Computed values

crystal  method  remark  result
the gas-phase reaction Zr(OMe)4(NH3) → Zr(OMe)4 + NH3  ωB97M-V//PBE0-D3(BJ)  not checked against measurements  bond strength as the dissociation enthalpy at T = 298 K 53.1 kJ/mol; ΔG_rxn at 298 K and 1 bar 18 kJ/mol; ΔG_rxn at 500 K and 1 bar -7 kJ/mol; ΔG_rxn at 700 K and 1 bar -30 kJ/mol
gas-phase reaction BBr3(NMe3) → BBr3 + NMe3  ωB97M-V//PBE0-D3(BJ)  this method missed its lab check  bond strength as the dissociation enthalpy at T = 298 K 139.6 kJ/mol; ΔG_rxn at 298 K and 1 bar 84 kJ/mol; ΔG_rxn at 500 K and 1 bar 46 kJ/mol; ΔG_rxn at 700 K and 1 bar 9 kJ/mol
gas-phase reaction AlH2(OEt) → AlH2 + OEt  ωB97M-V//PBE0-D3(BJ)  not checked against measurements  bond strength as the dissociation enthalpy at T = 298 K 484.2 kJ/mol; ΔG_rxn at 298 K and 1 bar 435 kJ/mol; ΔG_rxn at 500 K and 1 bar 401 kJ/mol; ΔG_rxn at 700 K and 1 bar 367 kJ/mol
gas-phase reaction GeEt → Ge + Et  CCSD(T)//PBE0-D3(BJ)  -  bond strength as the dissociation enthalpy at T = 298 K 226.0 kJ/mol
gas-phase reaction GaCl2I → GaCl2 + I  PBE0-D3(BJ)  not checked against measurements  bond strength as the dissociation enthalpy at T = 298 K 276.8 kJ/mol; entropy of reaction, ΔS_rxn (T = 298 K, P = 1 bar) 131 J/(mol K)
the gas-phase reaction AuMe3(C2H4) → AuMe3 + C2H4  CCSD(T)//PBE0-D3(BJ)  -  bond strength as the dissociation enthalpy at T = 298 K 74.8 kJ/mol
gas-phase reaction InCl2(NMe2) → InCl2 + NMe2  r²SCAN-D4//PBE0-D3(BJ)  not checked against measurements  bond strength as the dissociation enthalpy at T = 298 K 202.9 kJ/mol
gas-phase reaction HfCp(NMe2)3 → HfCp(NMe2)2 + NMe2  ωB97M(2)//PBE0-D3(BJ)  not checked against measurements  bond strength as the dissociation enthalpy at T = 298 K 383.1 kJ/mol